Calculated properties

Compound, Symmetry, Theory, Remark, net magnetization [μB/atom]
Ni3FeV4Te8, Pm, r²SCAN+rVV10, the magnetic order is undecided, 0.00